Calculated properties

When the reaction HfCp2Cl2* + H* → HfCpCl2* + CpH* on Si-terminated HfSi(210) (axes b < c < a) is calculated with RPBE//rev-vdW-DF2 (remark: this method puts whole depositions too far uphill), the ΔE_r (each adsorbed species calculated separately) is 0.02 eV.
We ran PBEsol on rescaled r²SCAN geometries on a suspended 0.93 nm diameter [100]-oriented nanowire of W2N (space group I4_1/amd, no. 141) (24 atoms per repeat, as W16N8, 300 K, current along the wire) (remark: not checked against measurements) and found that its ballistic conductance G_b is 4.47 G₀, its G_ballistic/A is 0.517 ×10¹⁵ S/m², its per-area ballistic conductance ratio (G/A)/(G/A)_bulk is 0.564 and its σ/σ_bulk (same constant τ) is 0.408.
We ran DD-PBE0 on HSE06 geometries on the Ca_Hf–W_Hf center in monoclinic HfO2 (space group P2_1/c, no. 14) (charge +1, spin 1/2, about C1 symmetry, nucleus: W with 7 O at 1.81 to 2.30 Å, part of the defect, 3.76 Å from the atom with the most spin) (remark: transition-metal guests' couplings missed their lab check; this charge is never the stable one; the PAW potential made test molecules' isotropic parts too large; the isotropic part lacks core polarization) and found that its ¹⁸³W isotropic hyperfine coupling constant is -0.36 MHz.
We ran HSE06 hybrid DFT on Ge on C's site next to Mg on C's site in C (space group Fd-3m) (charge -1, spin 1/2, about Cs symmetry, nucleus: Mg with 9 C at 1.81 to 2.22 Å and 1 Ge at 2.25 Å, part of the defect, 1.81 Å from the atom with the most spin) (remark: the isotropic part lacks core polarization) and found that its principal value of A(²⁵Mg) with the lowest magnitude is 1.46 MHz, its ²⁵Mg HFC principal component A_ii (middle in magnitude) is 6.68 MHz and its ²⁵Mg principal hyperfine coupling constant of largest magnitude is 7.40 MHz.
We ran r²SCAN+rVV10 on the etch step (*N)2(*NH)Si(NH2) + HF(g) + H2O(g) → (*N)2SiF(NH2)···*NH2 + H2O(g) (HF adding across the Si-N back bond (to *NH), with H2O as the proton's relay) on β-Si3N4 (0001) slab with 6.0 surface NH2 and 6.0 surface NH per square nanometer (1.50 nm² cell) (remark: not checked against measurements; a better way to the gas may need less) and found that its energy to desorb the gaseous product is 0.74 eV.
When the La_Hf–W_Hf center in ZrHfO4 (space group Pc, no. 7) (polar orthorhombic phase, Hf and Zr in alternate (001) planes, charge -2, spin 3/2, about C1 symmetry, nucleus: O with 2 Zr at 2.06 to 2.19 Å, 1 W at 2.16 Å and 1 La at 2.47 Å, 2.16 Å from the atom with the most spin) is calculated with HSE06 hybrid DFT, the p-orbital spin population in the atom's PAW sphere is 0.018 electrons.
When the reaction O-H* + O-Ta(OH)4* → (O)2Ta(OH)3* + H2O (condensation; following O-H* + TaCl5 → O-TaCl4* + HCl and then O-TaCl4* + H2O → O-TaCl3(OH)* + HCl and then O-TaCl3(OH)* + H2O → O-TaCl2(OH)2* + HCl and then O-TaCl2(OH)2* + H2O → O-TaCl(OH)3* + HCl and then O-TaCl(OH)3* + H2O → O-Ta(OH)4* + HCl; the grafted Ta is bonded to one O and two OH of the surface) on hydroxylated α-Al2O3(0001), with 15.3 bridging OH per nm² (1.37 nm² cell) is calculated with r²SCAN+rVV10 (remark: not checked against measurements), the energy of reaction including desorption of the gaseous product is 0.85 eV, the reaction energy to the separated products, at the best site found is 0.48 eV, the ΔE to the adsorbed products (before desorption) is 0.42 eV and the energy of desorption of the volatile reaction product is 0.43 eV.
We ran LAK on r²SCAN geometries on an O atom (bonded to 1 Ga and 3 Zn at 1.85 to 2.10 Å) (the 2nd highest in coupling of 3 such) in gallium zinc oxide (amorphous, 1 Ga per 2 Zn) (defect-free, quenched sample 7) (remark: such values missed their lab check; a learned potential made the glass; the sign means little, as η is near 1) and found that its C_Q(¹⁷O) is -2.00 MHz.
We ran r²SCAN ΔSCF on r²SCAN+rVV10 geometries on a C atom (in C2H6In; bonded to 3 H and In; one of 2 alike) of the adsorbed product of the step O-H* + InMe3 → O-InMe2* + CH4 on Si0.5Ge0.5(100) with all dimers as OH–Si–Ge–H, alternating in orientation along the row (coverage 0.82 per nm²) (remark: its lab check passed, but had no case like this; one random arrangement of the alloy; the product may have lower forms) and found that its BE(C 1s) relative to E_vac of the surface prior to adsorption (single-line experimental calibration) is 288.53 eV.
We ran harmonic transition-state theory on optB88-vdW//rev-vdW-DF2 on the reaction SiCl* + H* → HCl* + Si* on Ni/Si-terminated NiSi(010) (axes b < a < c) (remark: the same calculation in rev-vdW-DF2 missed its lab check on barriers; only an estimate, as no saddle converged) and found that its log10 of the site-normalized forward rate constant in s⁻¹ at unit coverages, 200 °C is -2.9, its log10 of the site-normalized forward rate constant in s⁻¹ at unit coverages, 300 °C is 0.1, its log10 of the site-normalized forward rate constant in s⁻¹ at unit coverages, 400 °C is 2.1 and its log10 of the reverse rate coefficient in s⁻¹ per surface site at 300 °C, for unit coverages of the reacting species is 12.9.
We ran binary-encounter-Bethe (BEB) theory on G0W0 levels//ωB97X-D3(BJ) on gaseous Si(OH)(OMe)2 (name: hydroxodimethoxosilicon) (remark: not checked against measurements) and found that its total ionization cross section at an incident electron energy of 70 eV is 14.3 Å², its total ionization cross section at an incident electron energy of 100 eV is 14.3 Å², its total ionization cross section at an incident electron energy of 200 eV is 11.7 Å², its total ionization cross section at an incident electron energy of 500 eV is 7.05 Å² and its total ionization cross section at an incident electron energy of 1000 eV is 4.32 Å².
When an O atom (bonded to 3 Ga; 3.85 Å from the defect) at interstitial H (charge +1; as a hydroxyl; nearest metals Ga at 2.5 Å, Ga at 2.5 Å, Zn at 2.9 Å, In at 3.0 Å and In at 3.9 Å) in amorphous In-Ga-Zn oxide (In:Ga:Zn = 1:2:1) is calculated with LAK on r²SCAN geometries (remark: such values missed their lab check; a learned potential made the glass), the C_Q(¹⁷O) is 5.30 MHz.
We ran ωB97M-V//ωB97X-D3(BJ) on the gas-phase protolysis MoI4 + HCOOH → Mo(HCOO)I3 + HI (remark: this method missed its lab check on activation energies) and found that its enthalpy of activation at 298 K (triplet pathway, from separated reactants) is 29.1 kJ/mol.
We ran harmonic transition-state theory on optB88-vdW//rev-vdW-DF2 on the reaction Ir(EtCp)(cod)* + O* → Ir(cyclo[CCH2CH2CHCHCH2CH2CH])(EtCp)* + OH* on Ir(111) (cod: 1,5-cyclooctadiene) (remark: the same calculation in rev-vdW-DF2 missed its lab check on barriers; an adsorbate's ring lies on the surface, and has nearly left its metal; a lower path, on which other bonds change too, may exist) and found that its log10 of the reverse rate coefficient in s⁻¹ per surface site at 300 °C, for unit coverages of the reacting species is -12.4.
We ran HSE06 hybrid DFT on the Mg_Si–Mg_Si center in 4H-SiC (in its lowest form at each charge) (remark: the spin is unsure; not checked against measurements) and found that its relaxation volume ΔV_rel of the -1 charge state, Fermi energy at the valence band edge is 15.2 Å^3, its V_rel (q = -1, E_F = CBM) is 14.9 Å^3, its strain derivative of the defect formation energy, dE_f/dε, for biaxial tension in the (001) plane, q = -1, E_F at the VBM is -386 meV/%, its lowest slope of formation energy vs. tensile strain among defect orientations, uniaxial stress along [100], charge -1, Fermi level at the valence band maximum is -174 meV/% and its max ∂E_form/∂ε for [100] uniaxial stress, tension positive, maximum taken over orientations, charge state q = -1, ε_F = VBM is -133 meV/%.
We ran r2SCAN meta-GGA on a Ga atom (bonded to 4 O; to 5 O without the defect; 2.89 Å from the defect) at an O vacancy holding two H (charge 0; as two H on metals; the missing O was bonded to 3 Ga; nearest metals Ga at 1.7 Å, Ga at 2.1 Å, Ga at 2.9 Å, Ga at 3.2 Å and Ga at 3.5 Å) in a-Ga2O3 (remark: not checked against measurements; a learned potential made the glass; with the core hole its sign may differ) and found that its Ga 1s binding energy shift in the initial-state approximation, relative to the Ga mean in the pristine film is 0.65 eV and its initial-state ΔBE(Ga 1s) vs. the same atom without the defect is 0.39 eV.